Calculated properties

CCSD(T) embedded in RPA+ run on HfO2, Be migration by the interstitial mechanism, monoclinic, charge +2 (remark: this method missed its lab check) finished: Em along [0 0 1] = 0.65 eV